Calculated properties

We ran scalar-relativistic LDA on a neutral Y atom interacting with a neutral Lu atom in vacuum (pair energy minus the sum of the isolated-atom energies, lowest state found) (remark: not checked against measurements) and found that its interaction energy at a separation of 0.8 Å is 560.5 eV, its interaction energy at a separation of 0.9 Å is 343.7 eV, its interaction energy at a separation of 1 Å is 213.5 eV, its interaction energy at a separation of 1.1 Å is 134.9 eV, its interaction energy at a separation of 1.2 Å is 87.07 eV and its interaction energy at a separation of 1.3 Å is 56.11 eV.
When an isolated pair of neutral Nb and Os atoms (lowest electronic state found, relative to the separate atoms) is calculated with scalar-relativistic MP2 (remark: not checked against measurements; lacks spin-orbit coupling, which matters here), the interaction energy at a separation of 1.1 Å is 129.4 eV, the interaction energy at a separation of 1.2 Å is 74.52 eV and the interaction energy at a separation of 1.3 Å is 40.62 eV.
When a neutral Ge atom interacting with a neutral Pt atom in vacuum (pair energy minus the sum of the isolated-atom energies, lowest state found) is calculated with scalar-relativistic r2SCAN (remark: not checked against measurements), the interaction energy at a separation of 0.35 Å is 8599.3 eV, the interaction energy at a separation of 0.4 Å is 5881.3 eV, the interaction energy at a separation of 0.45 Å is 4150.3 eV, the interaction energy at a separation of 0.5 Å is 2974.4 eV, the interaction energy at a separation of 0.6 Å is 1554.9 eV and the interaction energy at a separation of 0.7 Å is 862.5 eV.
When a neutral Y atom interacting with a neutral Tc atom in vacuum (pair energy minus the sum of the isolated-atom energies, lowest state found) is calculated with scalar-relativistic MP2 (remark: not checked against measurements; far from CCSD(T), as second order isn't enough), the interaction energy at a separation of 1.4 Å is 20.52 eV, the interaction energy at a separation of 1.5 Å is 9.518 eV and the interaction energy at a separation of 1.6 Å is 2.764 eV.
When a neutral Be atom interacting with a neutral Hf atom in vacuum (pair energy minus the sum of the isolated-atom energies, lowest state found) is calculated with scalar-relativistic PBE0 (remark: not checked against measurements), the interaction energy at a separation of 0.45 Å is 633.5 eV, the interaction energy at a separation of 0.5 Å is 461.8 eV and the interaction energy at a separation of 0.6 Å is 260.7 eV.
We ran scalar-relativistic MP2 on a neutral W atom interacting with a neutral Tl atom in vacuum (pair energy minus the sum of the isolated-atom energies, lowest state found) (remark: not checked against measurements) and found that its interaction energy at a separation of 0.9 Å is 545.5 eV, its interaction energy at a separation of 1 Å is 337.7 eV and its interaction energy at a separation of 1.1 Å is 214.7 eV.
When the Rh–Rh pair (neutral atoms, isolated) (pair energy minus the sum of the isolated-atom energies, lowest state found) is calculated with scalar-relativistic CCSD(T) (remark: not checked against measurements), the interaction energy at a separation of 1.6 Å is 6.989 eV, the interaction energy at a separation of 1.8 Å is 0.203 eV, the interaction energy at a separation of 2 Å is -1.768 eV and the interaction energy at a separation of 2.2 Å is -2.254 eV.
We ran scalar-relativistic LDA on a neutral B atom interacting with a neutral Ge atom in vacuum (pair energy minus the sum of the isolated-atom energies, lowest state found) (remark: not checked against measurements) and found that its interaction energy at a separation of 0.8 Å is 68.41 eV, its interaction energy at a separation of 0.9 Å is 43.09 eV, its interaction energy at a separation of 1 Å is 27.22 eV, its interaction energy at a separation of 1.1 Å is 16.81 eV, its interaction energy at a separation of 1.2 Å is 9.531 eV and its interaction energy at a separation of 1.3 Å is 4.461 eV.
We ran scalar-relativistic Hartree-Fock on a neutral Ar atom interacting with a neutral Cr atom in vacuum (pair energy minus the sum of the isolated-atom energies, lowest state found) (remark: not checked against measurements) and found that its interaction energy at a separation of 1.8 Å is 4.818 eV, its interaction energy at a separation of 2 Å is 2.440 eV, its interaction energy at a separation of 2.2 Å is 1.325 eV, its interaction energy at a separation of 2.4 Å is 0.782 eV, its interaction energy at a separation of 2.6 Å is 0.497 eV and its interaction energy at a separation of 2.8 Å is 0.332 eV.
When an isolated pair of neutral Nb and Hf atoms (lowest electronic state found, relative to the separate atoms) is calculated with scalar-relativistic MP2 (remark: not checked against measurements; lacks spin-orbit coupling, which matters here), the interaction energy at a separation of 1.2 Å is 76.57 eV, the interaction energy at a separation of 1.3 Å is 45.48 eV, the interaction energy at a separation of 2 Å is -4.035 eV and the interaction energy at a separation of 2.2 Å is -2.865 eV.
When a neutral Ge atom interacting with a neutral Sb atom in vacuum (pair energy minus the sum of the isolated-atom energies, lowest state found) is calculated with scalar-relativistic ωB97M-V (remark: not checked against measurements), the interaction energy at a separation of 0.7 Å is 786.3 eV, the interaction energy at a separation of 0.8 Å is 480.9 eV, the interaction energy at a separation of 0.9 Å is 293.1 eV, the interaction energy at a separation of 1 Å is 180.2 eV, the interaction energy at a separation of 1.1 Å is 113.0 eV and the interaction energy at a separation of 1.2 Å is 72.20 eV.
We ran scalar-relativistic MP2 on a neutral He atom interacting with a neutral As atom in vacuum (pair energy minus the sum of the isolated-atom energies, lowest state found) (remark: not checked against measurements) and found that its interaction energy at a separation of 0.7 Å is 56.90 eV, its interaction energy at a separation of 0.8 Å is 34.51 eV, its interaction energy at a separation of 0.9 Å is 21.36 eV, its interaction energy at a separation of 1 Å is 13.63 eV, its interaction energy at a separation of 1.1 Å is 9.056 eV and its interaction energy at a separation of 1.2 Å is 6.338 eV.